First-principles data

Within DFT (PBE), ordered In0.5Ga0.5N in #166 is found to have a lowest optical phonon frequency at Γ (imaginary shown as negative) of 117.7 cm⁻¹. Pb5SnS3Se3 in Cm was studied in SCAN (remark: doubtful: the gap is so narrow that the bands may be inverted), where its conduction-band effective mass equals 0.13 m_e.